a free-standing (111) film of 8 cation layers cut from polar orthorhombic (Pca21) Hf0.5Zr0.5O2, polar axis c, Hf and Zr in alternate planes, with 4 H2O taken up on each face and 1 × (H⁺ taken off on the positive face and H⁺ added on the negative face) per 45 Å² cell by r2SCAN+rVV10 (remark: not checked against measurements) → cation layer 7 effective coordination number (layers numbered from the +P face) 6.7, cation layer 8 effective coordination number (layers numbered from the +P face) 6.7
slab model of the orthorhombic Pca21 HfO₂ (111) surface (free-standing, 8 cation layers), c-axis polarization, per 45 Å² cell: 1 extra F⁻ on the positive side, 1 F in place of O on the negative side by r2SCAN+rVV10 (remark: not checked against measurements) → cation layer 7 effective coordination number (layers numbered from the +P face) 6.8, cation layer 8 effective coordination number (layers numbered from the +P face) 5.9
slab model of the orthorhombic Pca21 ZrO₂ (011) surface (free-standing, 8 cation layers), polar axis ∥ c, H₂O adsorbed on both sides (3 per side per 38 Å² cell), the positive side losing 1 H⁺ per cell to the negative side by r2SCAN+rVV10 (remark: not checked against measurements) → cation layer 7 effective coordination number (layers numbered from the +P face) 6.7, cation layer 8 effective coordination number (layers numbered from the +P face) 6.3
8-cation-layer α-Al₂O₃(0001) slab (corundum, R3̄c) in vacuum, Miller indices referred to a 4.8 × 4.8 × 13.0 Å cell, 2 HF adsorbed per 20 Å² surface cell on each side by r2SCAN+rVV10 (remark: not checked against measurements; sensitive to the arrangement of H) → effective coordination number in cation layer 7, counted from the surface with the higher vacuum level 5.8, effective coordination number in cation layer 8, counted from the surface with the higher vacuum level 5.0